Calculated properties

Compound, Space group, Functional, Computed band gap [eV]
In₃Al₂P₂Bi₃, No. 160, optB88-vdW, 0.0